Computed values

| Formula | Case | Theory | Remark | Nearest Rh neighbour distance from the P solute [Å] | Nearest C neighbour distance from the P solute [Å] | Nearest Si neighbour distance from the P solute [Å] | net atomic charge of the P solute (Bader) [e] | Hirshfeld magnetic moment of the P solute [μB] | Voronoi volume of the P solute [Å^3] |
|---|---|---|---|---|---|---|---|---|---|
| P at the coincidence interface of Rh(111) with Si-terminated 3C-SiC(111) | most stable site, one solute atom per 0.75 nm², matched at 4:3 surface cells, rotated by 30°, SiC strained by 0.7% and 0.7% | DFT (r2SCAN) | an idealized interface, with no sites tried inside the SiC | 2.40 | 3.25 | 3.25 | -0.01 | 0.00 | 13.5 |